Computed values

When monoclinic Ge3CSi6 (space group Cm) is calculated with DFT (PBEsol) (remark: doubtful: the cell and its end members may not have kept one structure), the mixing enthalpy with respect to Cm Ge2Si3 and Cm C2Si3 is 44.86 meV atom⁻¹.
We ran DFT (PBEsol) on monoclinic GeC3Si6 (space group Cm) (remark: doubtful: the cell and its end members may not have kept one structure) and found that its mixing enthalpy with respect to Cm Ge2Si3 and Cm C2Si3 is -69.41 meV atom⁻¹.